Simulation summary

tetragonal CoNiGeSi in P4mm, -3% isotropic strain within the (100) plane by LDA -> calculated band gap E$_g$ 0.0 eV
cubic CaMgGe in F$\bar{4}$3m by GW (G₀W₀@PBE) -> calculated band gap E$_g$ 1.1 eV
Ca2MgZn3O6 in R3 by GGA-PBE -> calculated band gap E$_g$ 1.7 eV
galena (PbS) in Fm$\bar{3}$m, -1.2% strain applied along the [001] axis by r²SCAN -> calculated band gap E$_g$ 0.6 eV; vs observed: unstrained PbS (cubic, Fm-3m): band gap = 0.41 eV (298 K)
antifluorite Li$_2$Te in Fm$\bar{3}$m by GGA-PBE -> calculated band gap E$_g$ 2.5 eV
orthorhombic ZnS$_2$O$_5$ in Pbcn by r²SCAN -> calculated band gap E$_g$ 3.8 eV
tetragonal KGaSe$_2$ in I$\bar{4}$2d, +2.4% isotropic strain within the (001) plane by RPBE -> calculated band gap E$_g$ 1.6 eV
alpha-cristobalite-type CO$_2$, pressurized to 9 GPa by r2SCAN+D3(BJ)-ATM -> calculated band gap E$_g$ 7.5 eV
monoclinic Sn$_2$PbSi$_5$ in Pm by r²SCAN -> calculated band gap E$_g$ 0.0 eV
CsCl-type TlCl by MS2 -> calculated band gap E$_g$ 2.1 eV; vs observed: band gap = 3.2 eV (cubic)
orthorhombic CsAuCuBr$_3$ in Ama2 by HSE06+D3(BJ) -> calculated band gap E$_g$ 2.3 eV
monoclinic ordered As$_2$S$_{1.5}$Se$_{1.5}$ in Cm, -1.5% isotropic strain within the (100) plane by PBE+D3(BJ) -> calculated band gap E$_g$ 0.7 eV; vs observed: unstrained As2S1.5Se1.5 (amorphous): optical gap = 2.0 eV